low-density a-InGaZnO4 model with ρ = 5.53 g·cm⁻³, Zn atom (bonded to 4 O at 1.93 to 2.05 Å), defect-free quenched configuration #5
functional: HSE06 on r2SCAN geometries
remark: such values missed their lab check; a learned potential made the glass
quadrupole coupling C_Q of ⁶⁷Zn: 19.8 MHz